monoclinic ordered Sn0.5Ge0.5Te in Pm, #6; HSE06; calculated minimum direct band gap 0.25 eV; calculated fundamental gap including spin–orbit effects 0.12 eV
orthorhombic YRhO3 in Pnma, #62; r2SCAN; mass density 6.99 g cm⁻³; E_hull (compound itself excluded from the hull) -45 meV atom⁻¹; cohesive energy of the solid 6.06 eV atom⁻¹
rhombohedral Zr3C in R-3m, #166; PBEsol; mass density 6.53 g cm⁻³; E_hull (compound itself excluded from the hull) 77 meV atom⁻¹; density of states at the Fermi level 0.98 per eV per atom
Ca2NdSbO6 in P21/c; r2SCAN; cell volume per atom 13.7 Å³/atom
tetragonal ErZnAsO in P4/nmm, #129, (102) surface plane; r2SCAN+rVV10; γ_surf 0.96 J/m^2
beta-Ba3Y(BO3)3, (10-11) surface plane; r2SCAN (remark: perhaps lowered by a distortion); γ_surf 1.05 J/m^2
monoclinic NiIr3O6 in P2/m, #10, (11-1) surface plane; RPBE; RPBE adsorption energy of CO -1.902 eV
orthorhombic CoGa7Mo8O32 in Fmm2, #42; r2SCAN+U (remark: the magnetic order is undecided); net magnetic moment μ 0.04 μB per atom
Cr2GaC MAX phase in P63/mmc; PBEsol (remark: the magnetic order is undecided); largest local moment 0.26 μ_B; magnetization 0.00 T; Fermi-level spin polarization magnitude 0.00 %; E(lowest non-FM order) − E(FM) -1 meV per magnetic atom
tetragonal Mg2ZrTl in P4/mmm, #123; r2SCAN; incompressibility 68 GPa
tetragonal LaCu6Si2 in P4/mmm, #123; r2SCAN; mass density 7.28 g cm⁻³; E_hull (compound itself excluded from the hull) 47 meV atom⁻¹; cohesive energy of the solid 4.37 eV atom⁻¹; density of states at the Fermi level 0.37 per eV per atom
orthorhombic Sr2Ta2O7 in Cmcm, #63; HSE06 with spin-orbit coupling where it matters, at 300 K; electron density-of-states effective mass (HSE06) 1.08 mₑ
tuite (Ca3(PO4)2); G0W0 from r2SCAN; calculated Eg (G0W0) 8.91 eV
Cu2CdSiSe4 in Pmn21; r2SCAN+rVV10; net magnetic moment μ 0.00 μB per atom
tetragonal Zr4CoPd in P4/mcc, #124; r2SCAN; net magnetic moment μ 0.00 μB per atom
α-Sn in Fd-3m, #227, (110) surface plane; r2SCAN+rVV10; γ_surf 0.83 J/m^2 [experiment: Sn (I41/amd): mean surface energy = 0.685 J/m² (solid-vapour, at the melting point)]